Calculated properties

r²SCAN predicts that a (100)-oriented monoclinic AgSnF5 surface in #15 (F termination above F and AgSnF) has a directionally averaged tensile surface stress of 0.2 N/m.
r²SCAN predicts that the (011) surface of BaMg2O3 in Immm (ending in half a plane of Ba over O) has a directionally averaged tensile surface stress of 1.6 N/m.